Calculated properties

Compound & Space group & Theory & N(E) within ~0.2 eV of E$_{F}$ [states/eV per atom] \\
\hline
YIr2Al3 & P6/mmm & DFT-LDA & 0.551 \\